orthorhombic CrMoPt$_{2}$Ni$_{12}$ (Cmmm, #65)
functional: HSE06
calculated band gap E$_{g}$: 0.00 eV